Simulation summary

Ti₄MoBi₂ (space group I4/mcm, #140); r²SCAN; calculated energy gap 0.00 eV